Computed values

the reaction Ru(EtCp)(dmpd)* → Ru(dmpd)* + (EtCp)* on Ru(0001) precovered with 7.5 O per nm², 1.59 nm² cell, dmpd: 2,4-dimethylpentadienyl; rev-vdW-DF2 (remark: this method missed its lab check on clean surfaces' barriers; DFT didn't follow the whole path); activation barrier relative to the adsorbed reactant: 1.53 eV
the reaction cyclo[CCHCHCHCH]* → cyclo[CCCHCHCH]* + H* on Mo(110); r²SCAN+rVV10//rev-vdW-DF2 (remark: the same calculation in rev-vdW-DF2 missed its lab check); activation barrier relative to the adsorbed reactant: 0.59 eV